First-principles data

* amorphous SiO2 with 4.1 F per nm², etch step (*O)SiF3 + ClF3(g) → *OClF2 + SiF4(g) (ClF3 breaking the last Si-O back bond; once the site has reacted with 2 HF), at the Si that starts bonded to F at 1.56, F at 1.57, F at 1.57 and O at 1.60 Å, whose 1.60 Å bond breaks, 1.45 nm² cell: HSE06-D3(BJ)//r2SCAN+rVV10 (remark: r2SCAN+rVV10 missed its lab check on barriers; a lower path may exist; one patch of a glass that a learned potential made; one site of one small amorphous model; the surface is metastable, as it has a lower form) activation energy from the adsorbed state 1.38 eV, transition-state energy relative to the separated reactants 1.04 eV, activation energy of the reverse reaction starting from the adsorbed products 0.91 eV